Simulation summary

With r²SCAN, we obtain for a missing Ti atom in anatase (titanium(IV) oxide) (total magnetic moment 1 μB for q = -3 and 0 μB for q = -4) (remark: one charge is never the lowest (negative U); such barriers missed their lab check, and real ones can be far lower) a classical capture barrier from the configuration-coordinate curves (electron capture at charge -3) of 0.11 eV.
Calculations on Os substituting for Mg in magnesium monoxide (total magnetic moment 1 μB for q = +1 and 0 μB for q = 0) with HSE06 (remark: the carrier changes its orbital on the way; such barriers missed their lab check, and real ones can be far lower) yield a classical capture barrier from the configuration-coordinate curves (electron capture at charge +1) of 0.69 eV, a Marcus capture barrier (electron capture at charge +1) of 0.69 eV and a Marcus capture barrier (hole capture at charge 0) of 1.17 eV.
With HISS, we obtain for Ti on Si's site next to a vacancy of N in β-Si3N4 (space group P63/m) (on the N site with 3 Si neighbours at a mean 1.73 Å, net spin 1 μB at charge 0 and 0 μB at charge -1) (remark: a lower electronic state was found; such barriers missed their lab check, and real ones can be far lower) a classical capture barrier from the configuration-coordinate curves (electron capture at charge 0) of 1.08 eV, a Marcus capture barrier (electron capture at charge 0) of 1.16 eV, a classical capture barrier from the configuration-coordinate curves (hole capture at charge -1) of 2.00 eV and a Marcus capture barrier (hole capture at charge -1) of 1.28 eV.
With DD-r2SCAN, we obtain for the Ti–N complex (Ti_Hf–N_i) in monoclinic hafnium dioxide (space group P21/c) (total spin moment of 0 μB in the +1 charge state and 1 μB in the 0 charge state, with a metastable structure in the +1 charge state) (remark: a lower electronic state was found; one charge is never the lowest (negative U); such barriers missed their lab check, and real ones can be far lower) a classical capture barrier from the configuration-coordinate curves (electron capture at charge +1) of 2.46 eV and a Marcus capture barrier (electron capture at charge +1) of 1.98 eV.
With r²SCAN, we obtain for Sn substituting for Zn in zinc monoxide (total magnetic moment 0 μB for q = +2 and 1 μB for q = +1) (remark: one charge would lose its carrier to a band; depends on the cell's size; such barriers missed their lab check, and real ones can be far lower) a classical capture barrier from the configuration-coordinate curves (electron capture at charge +2) of 0.08 eV.
Calculations on Co on Al's site in alpha-Al2O3 (space group R-3c) (net spin 1 μB at charge +1 and 0 μB at charge 0) with HSE06 (remark: such barriers missed their lab check, and real ones can be far lower) yield a classical capture barrier from the configuration-coordinate curves (hole capture at charge 0) of 0.02 eV and a Marcus capture barrier (hole capture at charge 0) of 0.01 eV.
Calculations on the Sc–F complex (Sc_Ga–F_i) in gallium mononitride (total magnetic moment 0 μB for q = +1 and 1 μB for q = 0) with DD-r2SCAN (remark: the same atoms are lower as another defect; one charge is never the lowest (negative U); one vibration describes it poorly; such barriers missed their lab check, and real ones can be far lower) yield a classical capture barrier from the configuration-coordinate curves (electron capture at charge +1) of 0.07 eV and a classical capture barrier from the configuration-coordinate curves (hole capture at charge 0) of 0.43 eV.
Calculations on Br substituting for O in bixbyite indium sesquioxide (total magnetic moment 1 μB for q = +2 and 0 μB for q = +1) with DD-r2SCAN (remark: the host also self-traps holes; from an extrapolated curve; such barriers missed their lab check, and real ones can be far lower) yield a classical capture barrier from the configuration-coordinate curves (hole capture at charge +1) of 0.02 eV and a Marcus capture barrier (hole capture at charge +1) of 0.03 eV.
With HSE06, we obtain for Au substituting for Si in 3C-carborundum (space group F-43m) (total magnetic moment 2 μB for q = +1 and 3 μB for q = 0) (remark: such barriers missed their lab check, and real ones can be far lower) a classical capture barrier from the configuration-coordinate curves (electron capture at charge +1) of 2.02 eV, a Marcus capture barrier (electron capture at charge +1) of 2.40 eV and a Marcus capture barrier (hole capture at charge 0) of 0.13 eV.
With HSE06, we obtain for Au on Si's site next to interstitial O in diamond cubic Si (space group Fd-3m) (net spin 1 μB at charge 0 and 0 μB at charge -1) (remark: from an extrapolated curve; such barriers missed their lab check, and real ones can be far lower) a classical capture barrier from the configuration-coordinate curves (hole capture at charge -1) of 0.75 eV.
With HISS, we obtain for the Al–F complex (Al_Si–F_i) in alpha-quartz silicon(IV) oxide (total magnetic moment 1 μB for q = +1 and 0 μB for q = 0) (remark: the same atoms are lower as another defect; from an extrapolated curve; such barriers missed their lab check, and real ones can be far lower) a classical capture barrier from the configuration-coordinate curves (hole capture at charge 0) of 0.12 eV and a Marcus capture barrier (hole capture at charge 0) of 0.13 eV.
With HSE06, we obtain for interstitial Zr in monoclinic ZrO2 (space group P21/c) (net spin 0 μB at charge +2 and 1 μB at charge +1) (remark: a lower electronic state was found; such barriers missed their lab check, and real ones can be far lower) a classical capture barrier from the configuration-coordinate curves (electron capture at charge +2) of 0.13 eV and a Marcus capture barrier (electron capture at charge +2) of 0.11 eV.
With DD-r2SCAN, we obtain for N substituting for O in cuprite (dicopper oxide) (total magnetic moment 2 μB for q = +1 and 1 μB for q = 0) (remark: the carrier changes its orbital on the way; from an extrapolated curve; such barriers missed their lab check, and real ones can be far lower) a classical capture barrier from the configuration-coordinate curves (hole capture at charge 0) of 0.01 eV.
With HSE06, we obtain for Ca substituting for Ga in monoclinic gallia (6-fold O-coordinated Ga site, mean distance 2.00 Å, total magnetic moment 1 μB for q = 0 and 0 μB for q = -1) (remark: such barriers missed their lab check, and real ones can be far lower) a classical capture barrier from the configuration-coordinate curves (electron capture at charge 0) of 0.76 eV.
With HSE06, we obtain for the vacancy–H complex (v_As–H_i) in gallium monoarsenide (net moment 0 μB in the 0 state and 1 μB in the -1 state, metastable atomic configuration in the 0 and -1 states) (remark: one charge is never the lowest (negative U); such barriers missed their lab check, and real ones can be far lower) a classical capture barrier from the configuration-coordinate curves (electron capture at charge 0) of 0.06 eV.
With DD-r2SCAN, we obtain for a native N interstitial in aluminium nitride (total magnetic moment 2 μB for q = +1 and 1 μB for q = 0) (remark: such barriers missed their lab check, and real ones can be far lower) a classical capture barrier from the configuration-coordinate curves (hole capture at charge 0) of 0.49 eV and a Marcus capture barrier (hole capture at charge 0) of 0.39 eV.
Calculations on Cr substituting for Hf in ordered Hf0.5Zr0.5O2 (space group Pc) (total magnetic moment 2 μB for q = 0 and 3 μB for q = -1) with HISS (remark: the host also self-traps holes; such barriers missed their lab check, and real ones can be far lower) yield a classical capture barrier from the configuration-coordinate curves (hole capture at charge -1) of 0.08 eV and a Marcus capture barrier (hole capture at charge -1) of 0.03 eV.
With r²SCAN, we obtain for the Bi–C complex (Bi_Ge–C_Ge) in germanium (total magnetic moment 1 μB for q = 0 and 0 μB for q = -1) (remark: one charge would lose its carrier to a band; such barriers missed their lab check, and real ones can be far lower) a classical capture barrier from the configuration-coordinate curves (electron capture at charge 0) of 0.02 eV.
With HISS, we obtain for Sc on Sn's site in rutile SnO2 (space group P42/mnm) (net spin 2 μB at charge +1 and 1 μB at charge 0) (remark: such barriers missed their lab check, and real ones can be far lower) a classical capture barrier from the configuration-coordinate curves (electron capture at charge +1) of 0.46 eV, a Marcus capture barrier (electron capture at charge +1) of 0.48 eV, a classical capture barrier from the configuration-coordinate curves (hole capture at charge 0) of 0.04 eV and a Marcus capture barrier (hole capture at charge 0) of 0.04 eV.